Calculated properties

compound; symmetry; functional; result
orthorhombic Cl4 Cr1 K2; Cmce; DFT-PBE; volume 28.1 Å3/atom
orthorhombic LaTaO4; -; DFT-PBE; E_form -3.23 eV/atom